First-principles data

Calculations on the aqueous cleavage of the Si-O bond of Si(OH)3-OTi(OH)3 (a cluster model of a silicate of Ti) by H3PO4 (3 further explicit waters, etchant at 1 mol/L, associative path) with ωB97M-V/SMD//B3LYP-D4 (remark: this method missed its lab check; includes the metal's uptake of water; the metal may hold too few waters; forms with a further bridge, which can be much lower, were left out) yield a ΔE_elec of the reactant complex vs. separated reactants of -110.8 kJ mol⁻¹, an electronic energy of the first transition state (Si-O bond formation) relative to the separated reactants of -71.7 kJ mol⁻¹, an electronic energy of the intermediate (IM, adduct) relative to the separated-reactant asymptote of -77.7 kJ mol⁻¹, a ΔE(TS2, Si–O cleavage) relative to separated reactants of -46.9 kJ mol⁻¹ and an E_elec(PC) rel. to isolated reactants of -83.5 kJ mol⁻¹.
With ωB97M-V/SMD//B3LYP-D4, we obtain for the aqueous cleavage of the Si-H bond of SiH2(GeH3)-H (a cluster model of SiGe) by HF with H3O⁺ (3 further explicit waters, etchant at 1 mol/L, its parts already together, direct path with no adduct) (remark: this method missed its lab check) a ΔE_elec of the reactant complex vs. separated reactants of -18.5 kJ mol⁻¹, a relative electronic energy of the TS (Si-F formation, Si-H cleavage, 3 H transfers) vs. separated reactants of 45.0 kJ mol⁻¹ and an E_elec(PC) rel. to isolated reactants of -79.9 kJ mol⁻¹.
Calculations on the aqueous cleavage of the B-O bond of B(OH)F-OSi(OH)3 (a cluster model of borosilicate glass) by F⁻ with NH4⁺ (3 further explicit waters, etchant at 1 mol/L, its parts already together, associative path) with ωB97M-V/SMD//B3LYP-D4 (remark: this method missed its lab check) yield a ΔE_elec of the reactant complex vs. separated reactants of -58.3 kJ mol⁻¹, an electronic energy of the first transition state (B-F bond formation) relative to the separated reactants of -58.6 kJ mol⁻¹, an electronic energy ΔE of the first intermediate (an adduct) with the separated reactants as zero of -105.8 kJ mol⁻¹, a ΔE_elec of the H-transfer transition state TS2 vs. separated reactants of -39.6 kJ mol⁻¹, a ΔE_elec of INT2 (adduct) vs. separated reactants of -41.1 kJ mol⁻¹ and an E_elec(PC) rel. to isolated reactants of -92.6 kJ mol⁻¹.
Calculations on the Ga(OH)2(H2O)-PH2 + H2O2 reaction in water (Ga–P bond oxidation, cluster model of GaP) (1 further explicit water, etchant at 1 mol/L, multistep oxidation) with ωB97M-V/SMD//B3LYP-D4 (remark: this method missed its lab check; includes the metal's uptake of water; the metal may hold too few waters) yield a ΔE_elec of the reactant complex vs. separated reactants of -62.0 kJ mol⁻¹, an electronic energy of the first transition state (Ga-O bond formation) relative to the separated reactants of -24.0 kJ mol⁻¹, an electronic energy of the first intermediate (bond intact, new non-water ligand on the metal) relative to the separated reactants of -36.2 kJ mol⁻¹, an Eel(TS2, 3 H transfers) − Eel(separated reactants) of 36.4 kJ mol⁻¹, an electronic energy of IM2 (uncleaved, with a new non-water group attached to the metal) relative to the sum of the isolated reactant energies of -28.8 kJ mol⁻¹ and an E_elec(PC) rel. to isolated reactants of -400.7 kJ mol⁻¹.